r2SCAN run on kesterite Cu2CdGeSe4 [I-4] finished: lowest optical-branch frequency at the BZ center (negative for an imaginary mode) = 52.69 cm-1
r2SCAN run on In3As2S [P-3m1] finished: lowest optical-branch frequency at the BZ center (negative for an imaginary mode) = 65.27 cm-1